{"compound": "AlC2Ta3 MAX phase", "system": "(10-10) plane strained biaxially by +1.5%", "method": "LDA", "calculated band-gap energy [eV]": 0.00}
{"compound": "gamma-Si3N4", "space_group": "Fd-3m", "system": "+0.5% biaxial strain in the (001) plane", "method": "HSE06@PBE", "calculated band-gap energy [eV]": 4.57, "experiment": "unstrained Si3N4 (c (cubic), Fd-3m): band gap 4.8 eV"}
{"compound": "Nb2AsP", "space_group": "Imm2", "system": "+3% uniaxial strain along [010]", "method": "optB88-vdW", "calculated band-gap energy [eV]": 0.00}
{"compound": "tetragonal PbTiO3", "space_group": "P4mm", "system": "+1% uniaxial strain along [001]", "method": "RPBE", "calculated band-gap energy [eV]": 1.75}
{"compound": "ordered HfW0.5Mo1.5N3", "space_group": "P3m1, trigonal", "system": "-0.8% strain applied along the [0001] axis", "method": "r2SCAN+rVV10", "calculated band-gap energy [eV]": 0.00}
{"compound": "Hf2O6PbSr", "space_group": "P4/mmm, tetragonal", "system": "keeping the SrCaHf2O6 lattice", "method": "r2SCAN", "calculated band-gap energy [eV]": 3.93}
{"compound": "As2Ga3P", "space_group": "P3m1, trigonal", "system": "(0001) plane strained biaxially by +0.5%", "method": "GW (G0W0 from PBEsol)", "calculated band-gap energy [eV]": 1.15}
{"compound": "AlCuF4", "space_group": "Cmmm, orthorhombic", "method": "GW (G0W0 from LDA)", "calculated band-gap energy [eV]": 3.49}